First-principles data

At the r²SCAN level, HfZrGe4 (C2/m) (2 + 2 superlattice) shows an atomic volume of 18.0 Å^3/atom. According to r²SCAN, AgCuAuI2Br2 (P-4) (2 + 2 superlattice) has an atomic volume of 30.6 Å^3/atom. According to MACE-MPA-0 (machine-learned potential), Au2MnRhS4 (P2) (1 + 1 superlattice) has an atomic volume of 18.8 Å^3/atom. According to HISS, Zr2PtCo3Ge4 (P-4m2) has an atomic volume of 14.6 Å^3/atom. According to r²SCAN, Zn2VS4 (I-4) has an atomic volume of 21.0 Å^3/atom. According to rev-vdW-DF2, HfTiBr3Cl3 (P-31m) (2 + 2 superlattice) (remark: doubtful) has an atomic volume of 27.2 Å^3/atom. According to HSE06, YScN2 (P4/nmm) (2 + 2 superlattice) has an atomic volume of 13.0 Å^3/atom. According to HSE06, Sc2TaNbN4 (P3m1) (3 + 3 superlattice) has an atomic volume of 10.8 Å^3/atom.